Simulation summary

With GGA-PBEsol, we obtain for interstitial Co in CoSi (P213) a Co defect site moment along the supercell's total magnetic moment of 0.57 Bohr magnetons. Calculations on Co on Mo's site in MoSi2 (I4/mmm) with GGA-PBEsol (remark: it's magnetic in only some functionals) yield a Co defect site moment along the supercell's total magnetic moment of 0.00 Bohr magnetons. With GGA-PBEsol, we obtain for Al-site Co in zirconium trialuminide (No. 139) (the 4e Al site, D023 structure) a Co defect site moment along the supercell's total magnetic moment of 1.15 Bohr magnetons. Calculations on Al-site Co in titanium trialuminide (No. 139) (the 4d Al site, D022 structure) with RPBE (remark: it's magnetic in only some functionals) yield a Co defect site moment along the supercell's total magnetic moment of 1.07 Bohr magnetons.